DFT results

r2SCAN+rVV10 predicts that Cd5OS4 (P-4m2) has a density ρ of 5.14 g cm⁻³, a formation energy ΔE_cp relative to the most competing phases of 37 meV atom⁻¹ and an atomisation energy per atom of 3.03 eV atom⁻¹.
r2SCAN predicts that Hf3Zr3TaOs2 (I4mm) has a density ρ of 12.77 g cm⁻³, a formation energy ΔE_cp relative to the most competing phases of 95 meV atom⁻¹, an atomisation energy per atom of 6.98 eV atom⁻¹ and a total density of states (TDOS) at E_F of 0.90 per eV per atom.
r2SCAN gives Bi3Re2O9 (C2/m) a density ρ of 10.06 g cm⁻³, a formation energy ΔE_cp relative to the most competing phases of 172 meV atom⁻¹, an atomisation energy per atom of 4.74 eV atom⁻¹ and a total density of states (TDOS) at E_F of 0.32 per eV per atom.
r2SCAN+rVV10 gives Ta4CN (P2_1/c) a density ρ of 15.47 g cm⁻³, a formation energy ΔE_cp relative to the most competing phases of 26 meV atom⁻¹, an atomisation energy per atom of 8.53 eV atom⁻¹ and a total density of states (TDOS) at E_F of 0.33 per eV per atom.